Task: estimate the r2SCAN meta-GGA result for tetragonal Ca6ZnAl intermetallic (I4/mmm).
Answer: D(E) averaged from about 0.2 eV below to about 0.2 eV above EF 0.740 states/eV per atom

Task: estimate the HSE12s result for the (010) surface of PdCo3SiGe3 (Cm) (5.4 Å film).
Answer: D(E) averaged from about 0.2 eV below to about 0.2 eV above EF 0.277 states/eV per atom

Q: What does r2SCAN meta-GGA give for a thin (110)-oriented layer of ScNi intermetallic (thickness ~9 Å, Pt replacing the outermost Ni atoms)?
A: The D(E) averaged from about 0.2 eV below to about 0.2 eV above EF is 0.602 states/eV per atom.

Q: What does r2SCAN meta-GGA give for a thin (0001)-oriented layer of Al (thickness ~14 Å, Ag replacing the outermost Al atoms) (remark: doubtful)?
A: The D(E) averaged from about 0.2 eV below to about 0.2 eV above EF is 0.464 states/eV per atom.

Q: What does r2SCAN meta-GGA give for the orthorhombic Sc7Ge2Te2 (010) surface (Imm2) (13.7-Å-thick slab)?
A: The D(E) averaged from about 0.2 eV below to about 0.2 eV above EF is 0.989 states/eV per atom.

Task: estimate the v2-sregTM result for the tetragonal cobalt zinc germanide Co2ZnGe (110) surface (P4/mmm) (10.0-Å-thick slab).
Answer: D(E) averaged from about 0.2 eV below to about 0.2 eV above EF 0.684 states/eV per atom

Task: estimate the HSE06 hybrid DFT result for tetragonal ScTi2Ga4 intermetallic (I4/mmm).
Answer: D(E) averaged from about 0.2 eV below to about 0.2 eV above EF 0.496 states/eV per atom

Task: estimate the r²SCAN+SOC result for monoclinic NbMo5 intermetallic (C2/m).
Answer: D(E) averaged from about 0.2 eV below to about 0.2 eV above EF 0.494 states/eV per atom

Q: What does DFT (PBEsol) give for the (110) surface of MnRh2Ga (Fm-3m) (6.3 Å film)?
A: The D(E) averaged from about 0.2 eV below to about 0.2 eV above EF is 0.849 states/eV per atom and the highest spin moment of any atom is 3.832 μB.

Task: estimate the r2SCAN meta-GGA result for a thin (100)-oriented layer of Mg4CuZn intermetallic (thickness ~13 Å, Cd replacing the outermost Mg atoms).
Answer: D(E) averaged from about 0.2 eV below to about 0.2 eV above EF 0.351 states/eV per atom

Task: estimate the r²SCAN+SOC result for a sheet of WSnS2Se2 (Cm) (2 layers).
Answer: D(E) averaged from about 0.2 eV below to about 0.2 eV above EF 0.311 states/eV per atom

Q: What does EV93 give for orthorhombic Sr4Ag intermetallic (Fdd2)?
A: The D(E) averaged from about 0.2 eV below to about 0.2 eV above EF is 1.002 states/eV per atom.

Task: estimate the DFT (PBEsol) result for a thin (010)-oriented layer of magnesium palladium phosphide MgPd3P (thickness t ≈ 8 Å (ordered-cell indices)).
Answer: D(E) averaged from about 0.2 eV below to about 0.2 eV above EF 0.542 states/eV per atom

Task: estimate the r²SCAN+SOC result for the orthorhombic tungsten molybdenum germanide WMoGe4 (010) surface (Cmmm) (8.2-Å-thick slab).
Answer: D(E) averaged from about 0.2 eV below to about 0.2 eV above EF 0.567 states/eV per atom

Task: estimate the DFT-LDA result for the orthorhombic lanthanum zinc gallium germanide LaZn2GaGe (010) surface (Imm2) (8.6-Å-thick slab) (remark: doubtful).
Answer: D(E) averaged from about 0.2 eV below to about 0.2 eV above EF 0.495 states/eV per atom

Q: What does BEEF-vdW give for AuSn5P4 (I4/mmm)?
A: The D(E) averaged from about 0.2 eV below to about 0.2 eV above EF is 0.401 states/eV per atom.

Task: estimate the HSE06 hybrid DFT result for the orthorhombic calcium niobium oxide CaNbO3 (100) surface (Pnma) (11.3-Å-thick slab).
Answer: D(E) averaged from about 0.2 eV below to about 0.2 eV above EF 0.324 states/eV per atom

Q: What does r2SCAN meta-GGA give for the (010) surface of HfTi4N5 (Immm) (8.6 Å film) (remark: doubtful)?
A: The D(E) averaged from about 0.2 eV below to about 0.2 eV above EF is 0.556 states/eV per atom.

Q: What does GAM give for tetragonal Ta4W intermetallic (I4/m)?
A: The D(E) averaged from about 0.2 eV below to about 0.2 eV above EF is 1.004 states/eV per atom.

Task: estimate the DFT (PBEsol) result for the tetragonal Sr2CuO2ClBr (100) surface (I4mm) (9.8-Å-thick slab).
Answer: D(E) averaged from about 0.2 eV below to about 0.2 eV above EF 0.319 states/eV per atom

Task: estimate the r²SCAN+SOC result for the monoclinic Sc2Cr2CSi2 (100) surface (C2/m) (4.2-Å-thick slab).
Answer: D(E) averaged from about 0.2 eV below to about 0.2 eV above EF 0.625 states/eV per atom, highest spin moment of any atom 3.148 μB and maximum on-site orbital magnetic moment (absolute value) 0.017 μB

Q: What does HSE12s give for the (001) face of tetragonal MoCo8 intermetallic (I4/mmm) (3.5-Å-thick slab)?
A: The D(E) averaged from about 0.2 eV below to about 0.2 eV above EF is 0.170 states/eV per atom, the near-EF spin polarization is 41.21 % and the highest spin moment of any atom is 2.360 μB.

Q: What does SCAN+rVV10 give for the monoclinic hafnium copper germanide Hf2CuGe (010) surface (P21/m) (7.5-Å-thick slab)?
A: The D(E) averaged from about 0.2 eV below to about 0.2 eV above EF is 0.653 states/eV per atom.

Task: estimate the PBEsol+SOC result for orthorhombic UAu2Al2 intermetallic (Cmme) (remark: not the ground state).
Answer: D(E) averaged from about 0.2 eV below to about 0.2 eV above EF 1.654 states/eV per atom, highest spin moment of any atom 1.780 μB and maximum on-site orbital magnetic moment (absolute value) 3.134 μB